Task: estimate the HSE06 result for RbClO4 (F-43m, No. 216).
Answer: net magnetic moment μ 0.0 Bohr magnetons per atom

Task: estimate the DD-RSH-CAM with spin-orbit coupling result for RbHg2AsBr2 (P-4m2).
Answer: theoretical DD-RSH-CAM minimum direct gap minus fundamental gap 0.18 eV

Task: estimate the r²SCAN+rVV10 result for BiPbAs (P-3m1, No. 164).
Answer: formation energy from the elements -0.1 eV atom⁻¹

Q: What does r²SCAN+rVV10 give for Rb2SiF6 (Fm-3m, No. 225)?
A: The net magnetic moment μ is 0.0 Bohr magnetons per atom.